DFT results

With PBE, we obtain for Mg3Zn4S2Se5 in R3m (+1.12% shear strain between [1-100] and [0001]) an electron effective mass m* of 0.15 m_e.